Calculated properties

* Rb$_{6}$ClBr$_{5}$ (space group C2/m, No. 12): PBEsol volume per atom 33.1 Å³/atom